First-principles data

compound  symmetry  system  theory  remark  result
calcium iridium oxide Ca4IrO6  R-3c  Cd substituting for Ir (Cd_Ir), sublattice concentration 1/4  PBEsol  -  net spin moment of the cell 5 μB; largest spin moment on one atom 0.814 μB
Al5As3Ga2P4  P1  neutral Al vacancy (V_Al) (site 5 of 5), periodic cell with 28 atoms  vdW-DF2  doubtful: the moment doesn't fit the electron count, so bands are partly filled on this k-mesh  net spin moment of the cell 0.668 μB; largest spin moment on one atom 0.103 μB
FMgNaO4S  C2/c  neutral antisite Mg on the S sublattice (Mg_S), periodic cell with 32 atoms  LDA  -  net spin moment of the cell 2 μB; largest spin moment on one atom 0.665 μB
wurtzstannite Cu2S4SnZn  -  Nb substituting for Sn (Nb_Sn), sublattice concentration 1/4  PBEsol  -  net spin moment of the cell 0.926 μB; largest spin moment on one atom 0.521 μB
ordered BaZr0.5Ti0.5O3  P4mm  Nb substituting for Zr (Nb_Zr), sublattice concentration 1/4  HSE06  doubtful  net spin moment of the cell 0.250 μB; largest spin moment on one atom 0.082 μB
β-BiO4Ta  -  Ce substituting for Ta (Ce_Ta) (site 1 of 2), sublattice concentration 1/4  r2SCAN-L  -  net spin moment of the cell 0.985 μB; largest spin moment on one atom 0.160 μB
Cd6STe5  P3m1  neutral Cd vacancy (site 4 of 6), 36-atom cell  PBEsol  doubtful  net spin moment of the cell 0.218 μB; largest spin moment on one atom 0.035 μB
ilmenite-type MgGeO3  R-3  Pt substituting for Mg, 1 in 8  LDA  -  net spin moment of the cell 1.999 μB; largest spin moment on one atom 1.262 μB
L12 Pd3Sn  -  Mg substituting for Sn (Mg_Sn), sublattice concentration 1/8  r2SCAN  doubtful  net spin moment of the cell 0.351 μB; largest spin moment on one atom 0.017 μB
ordered CrS1.5Se0.5  P3m1  neutral Se vacancy (V_Se), periodic cell with 24 atoms  vdW-DF-C09  doubtful  net spin moment of the cell 3.997 μB; largest spin moment on one atom 1.489 μB
yttrium manganese sulfide Y2MnS4  I4_1/amd  Zr substituting for Y (Zr_Y), sublattice concentration 1/8  r2SCAN  doubtful: the moment doesn't fit the electron count, so bands are partly filled on this k-mesh  net spin moment of the cell 19.11 μB; largest spin moment on one atom 4.402 μB
CCrNNb  R3m  neutral antisite Cr on the Nb sublattice (Cr_Nb), periodic cell with 28 atoms  HSE03  -  net spin moment of the cell 19.06 μB; largest spin moment on one atom 2.551 μB
brownmillerite Al2Ca2O5  -  Sb substituting for Ca (Sb_Ca), sublattice concentration 1/8  LDA  -  net spin moment of the cell 1 μB; largest spin moment on one atom 0.748 μB
cesium tin gallium fluoride CsSnGaF6  P1  neutral H interstitial (H_i), periodic cell with 27 atoms  PBEsol  -  net spin moment of the cell 1 μB; largest spin moment on one atom 0.216 μB
AsKSe2  Cc  Cl substituting for Se (Cl_Se) (site 2 of 4), sublattice concentration 1/16  mBEEF  -  net spin moment of the cell 1.003 μB; largest spin moment on one atom 0.243 μB
Ge2MnO7Sr2  P-42_1m  neutral antisite Ge on the Sr sublattice (Ge_Sr), periodic cell with 48 atoms  AM05  -  net spin moment of the cell 20 μB; largest spin moment on one atom 4.455 μB
ordered Cd0.8Hg0.2Se0.4Te0.6  Cm  As substituting for Te (As_Te) (site 2 of 3), sublattice concentration 1/9  MS-B86bl  doubtful: the moment doesn't fit the electron count, so bands are partly filled on this k-mesh  net spin moment of the cell 0.555 μB; largest spin moment on one atom 0.066 μB
UO2  Fm-3m  neutral O interstitial, 24-atom cell  PBEsol+U+SOC  -  net spin moment of the cell 9.059 μB; largest spin moment on one atom 1.591 μB; largest orbital moment on one atom, in size 2.977 μB
GeS2  P4_2/nmc  Fe substituting for Ge (Fe_Ge), sublattice concentration 1/8  MS1  doubtful: the moment doesn't fit the electron count, so bands are partly filled on this k-mesh  net spin moment of the cell 4.221 μB; largest spin moment on one atom 3.461 μB
yttrium tungsten nitride YWN3  R3c  neutral Y vacancy (V_Y), periodic cell with 40 atoms  r2SCAN  -  net spin moment of the cell 3 μB; largest spin moment on one atom 0.418 μB
magnesium zinc oxide MgZn5O6  Pm  Ag substituting for Zn (Ag_Zn) (site 3 of 5), sublattice concentration 1/10  SCAN+rVV10  -  net spin moment of the cell 1 μB; largest spin moment on one atom 0.307 μB
ilmenite-type ZnSnO3  R-3  Au substituting for Sn, 1 in 8  PBEsol  -  net spin moment of the cell 1 μB; largest spin moment on one atom 0.331 μB
VFe4Al3  P4/mmm  Sn substituting for Al (site 2 of 2), 1 in 12  MS-B86bl  doubtful  net spin moment of the cell 4.252 μB
sodium yttrium oxide NaYO2  C2/c  neutral Na vacancy (V_Na) (site 2 of 2), periodic cell with 32 atoms  SOGGA  -  net spin moment of the cell 0.997 μB; largest spin moment on one atom 0.155 μB